Computed values

Formula  Space group  Case  Functional  Remark  Result
a-Ga-Zn-O (cation ratio Ga:Zn = 2:1)  -  O atom (bonded to 2 Ga and 1 Zn; 2.75 Å from the defect) (the higher in coupling of 2 such) at an O vacancy (charge 0; the missing O was bonded to 3 Ga; nearest metals Ga at 1.4 Å, Ga at 1.6 Å, Ga at 2.0 Å, Zn at 3.4 Å and Ga at 3.5 Å)  LAK on r2SCAN geometries  such values missed their lab check; a learned potential made the glass  NQCC C_Q for ¹⁷O 5.16 MHz
Gd-doped m-HfO2 (P21/c), 6.25 cat% Gd, with 1.56% compensating O vacancies  -  Hf30Gd2O63 SQS supercell, one configuration, matched to the polar phase's (111) plane at +1% biaxial strain, own lowest-energy orientation  HSE06 on r2SCAN+rVV10 geometries  not checked against measurements; the monoclinic phase is strongly distorted; 4f levels left out  highest occupied level relative to that of the polar Pca2_1 film, aligned at the anions -0.09 eV; E_CBM − E_CBM(polar Pca21 film), aligned at the anions 0.56 eV
a-In-Zn-O (cation ratio In:Zn = 1:1)  -  O atom (bonded to 3 In and 1 Zn; 2.99 Å from the defect) at an O vacancy holding two H (charge 0; as two H on metals; the missing O was bonded to 3 In and 1 Zn; nearest metals Zn at 1.9 Å, In at 2.1 Å, In at 2.2 Å, In at 2.8 Å and In at 3.0 Å)  LAK on r2SCAN geometries  such values missed their lab check; a learned potential made the glass  NQCC C_Q for ¹⁷O -1.47 MHz
La2O3(0001) (hexagonal, hydroxylated, 10.0 OH/nm²)  -  F atom (bonded to La of the surface; accepting 3 H bonds from O) of reacted F2 (split into 2 × F (on La)), θ = 0.83 nm⁻²  PBEsol ΔSCF on r2SCAN+rVV10 geometries  its lab check passed, but had no case like this; one of several forms of this termination; the surface is metastable, as it has a lower form; other products may be lower; a little less sure, as it converged slowly  F 1s core ionization energy (relative to the vacuum level of the surface with no adsorbate, calibrated using one experimental peak) 686.74 eV
the gas-phase oxidative addition Pt(PF3)3 + CH3CH2I → Pt(C2H5)I(PF3)3  -  -  transition-state theory with Eckart tunneling on PBE0-D3(BJ)//ωB97X-D3(BJ)  the same calculation in ωB97M-V missed its lab check on rates; may be far slower at low pressure; backside and radical paths weren't searched  base-10 logarithm of the limiting high-pressure rate constant k∞ in cm³ molecule⁻¹ s⁻¹ at 100 °C -29.0; base-10 logarithm of the limiting high-pressure rate constant k∞ in cm³ molecule⁻¹ s⁻¹ at 200 °C -26.1; base-10 logarithm of the limiting high-pressure rate constant k∞ in cm³ molecule⁻¹ s⁻¹ at 300 °C -24.2; base-10 logarithm of the limiting high-pressure rate constant k∞ in cm³ molecule⁻¹ s⁻¹ at 400 °C -22.8
parallel bilayer of CdI2-type ZnBr2 on GaSe in AbbA BcA stacking  -  sites labeled bottom to top, uppercase for anions and lowercase for cations, strained to the same lattice parameter  r2SCAN+rVV10  not checked against measurements  calculated energy gap 2.44 eV
an O vacancy holding one H in amorphous Al-Sn-Zn oxide (Al:Sn:Zn = 1:2:4)  -  mean over sites  HSE06 + transition-state theory with r2SCAN prefactors  a learned potential made the glass; not checked against measurements  common logarithm of the jump frequency in s⁻¹, lowest-barrier step from H on a metal to a hydroxyl group, charge +1, 100 °C -2.1; common logarithm of the jump frequency in s⁻¹, lowest-barrier step from H on a metal to a hydroxyl group, charge +1, 250 °C 2.4; common logarithm of the jump frequency in s⁻¹, lowest-barrier step from H on a metal to a hydroxyl group, charge +1, 400 °C 4.9
the gas-phase ligand exchange TiCpCl3 + SiH3N(CH3)2 → Ti(N(CH3)2)CpCl2 + SiH3Cl  -  -  transition-state theory with Eckart tunneling on PW6B95-D3(BJ)//ωB97X-D3(BJ)  not checked against measurements  base-10 logarithm of the limiting high-pressure rate constant k∞ in cm³ molecule⁻¹ s⁻¹ at 100 °C -24.6; base-10 logarithm of the limiting high-pressure rate constant k∞ in cm³ molecule⁻¹ s⁻¹ at 200 °C -23.1; base-10 logarithm of the limiting high-pressure rate constant k∞ in cm³ molecule⁻¹ s⁻¹ at 300 °C -22.0; base-10 logarithm of the limiting high-pressure rate constant k∞ in cm³ molecule⁻¹ s⁻¹ at 400 °C -21.2
hafnium carbide  Fm-3m  B bound to the Hf vacancy, B adjacent to 4 C, with C of the host shifted off the regular lattice sites  r2SCAN+rVV10 on rescaled r2SCAN geometries  not checked against measurements; the lone vacancy reconstructs, with host C displaced off the lattice sites  Eb of interstitial B to the vacancy (no ZPE, Eb > 0 for attraction) 5.14 eV; energy released when the vacancy captures an interstitial B atom (positive if exothermic, with r²SCAN zero-point correction) 5.18 eV
clean MgO(100) slab  -  ligand transfer O* + BF3 → O-BF2* + F*, which hands F to a top Mg atom (originally bonded to 5 O), 1.41 nm² surface cell  r2SCAN+rVV10  the saddle may be that of another motion  F-Mg separation at the saddle point (bond formed in the reaction) 2.01 Å; B-O separation at the saddle point (bond formed in the reaction) 1.34 Å; interatomic B-F distance in the activated complex (bond cleaved by the reaction) 3.90 Å; lower bound on ν‡, the imaginary frequency at the saddle point 33 1/cm
H at an interstitial site in amorphous In-Ti oxide (In:Ti = 5:1 at. ratio)  -  structure 3, 155 atoms per cell  HISS  a learned potential made the glass; the activation energy is too high, to judge by measurements on In-Ga-Zn oxides  percolation barrier for migration, referenced to the deepest site, charge +1 1.44 eV
amorphous SiO2 with 4.1 F per nm²  -  ligand transfer F* + B(CH3)3 → CH3* + BF(CH3)2, which hands CH3 to a top Si atom (originally bonded to 3 O and 1 F), 1.45 nm² cell  HSE06-D3(BJ)//r2SCAN+rVV10  not checked against measurements; one patch of a glass that a learned potential made; the surface is metastable, as it has a lower form  binding energy of the reactant on the surface before reaction (negative if bound) -0.49 eV; ΔE (separated reactants → separated products) -0.23 eV; ΔE_rxn (separated reactants → adsorbed products, before desorption) -0.64 eV; product desorption energy 0.41 eV
a-In-Zn-O (cation ratio In:Zn = 1:5)  -  O atom (bonded to 4 Zn; 3.31 Å from the defect) at an O vacancy (charge 0; the missing O was bonded to 1 In and 3 Zn; nearest metals Zn at 1.5 Å, Zn at 2.0 Å, Zn at 2.4 Å, In at 2.5 Å and Zn at 3.1 Å)  DFT-r2SCAN  not checked against measurements; a learned potential made the glass; with the core hole its sign may differ  O 1s binding energy shift in the initial-state approximation, relative to the O mean in the pristine film -0.31 eV; initial-state chemical shift of the O 1s XPS binding energy from the same atom's defect-free value 0.08 eV
bare Rh(111)  -  ordered monolayer of the alcohol C4H10O (R-OH → RO* + ½ H2, R = butyl)  optB88-vdW on rev-vdW-DF2 geometries  not checked against measurements; a small difference, which magnifies errors  energy change per molecule added on taking the packing density from 4.02 to 4.60 per nm² (negative if energy is released) -0.2 eV; energy change per molecule added on taking the packing density from 4.60 to 5.36 per nm² (negative if energy is released) -0.4 eV
germanium dangling bond with three silicon neighbors near the interface between SiO2 and relaxed Si0.75Ge0.25(001)  -  0.5 Å into the Si0.75Ge0.25 from interface 2, total charge 0, reaction: Ge• + HCl → Ge-Cl + H  DFT-HSE06  one path at one site in one model; the released atom ends up bonded, not free; not checked against measurements  IS energy referenced to the separated reactants, neutral dangling bond and gas-phase HCl 0.20 eV; ETS − E(DB⁰) − E(HCl, gas) 1.16 eV; FS energy referenced to the separated reactants, neutral dangling bond and gas-phase HCl 0.32 eV
Ge (Fd-3m) with O on 1.56% of the Ge sites (6.8×10²⁰ cm⁻³)  -  periodic array of neutral dopants, at the undoped r2SCAN lattice, site symmetry mm2, no spin-orbit coupling, conduction band edge taken at L  TASK on r2SCAN geometries  not checked against measurements; another form is close in energy, and other methods may prefer it; its carriers are neither clearly free nor bound; the valence band edge is ill-defined  energy shift upon doping of the lowest component of the split valence band maximum -0.334 eV; Bloch spectral weight of the lowest level of the split VBM 14 %; change in energy with doping of the next-to-lowest level arising from valence band edge splitting -0.174 eV; spectral weight in the next-to-lowest level arising from valence band edge splitting 29 %; doping-induced shift of the third-lowest level into which the valence band edge splits -0.024 eV; spectral weight of the third-lowest level into which the valence band edge splits 28 %